{"compound": "Fe₃Co", "space_group": "P4/nmm", "method": "r2SCAN", "volume magnetization μ0M [T]": 2.51, "electron spin polarisation at εF [%]": -30, "experiment": "Fe3Co (phase not stated): saturation magnetisation 2.504 T (298 K)"}